Computed values

BiSe (P6_3/mmc) was studied in GFN1-xTB (tight binding), where its GH equals 39.58 GPa, its E_Hill equals 106.6 GPa, its energy difference ΔE with respect to the P-3m1 phase equals 146.7 meV/atom, its Voigt-Reuss-Hill Poisson ratio ν_VRH equals 0.347, its longitudinal wave speed cL in a polycrystal equals 4.155 km s⁻¹ and its transverse acoustic velocity vT in polycrystalline form equals 2.010 km s⁻¹. MoTi2N3 (P-3m1) was studied in LAK, where its electronic density of states near the Fermi level (within about 0.2 eV) equals 0.484 states/eV per atom.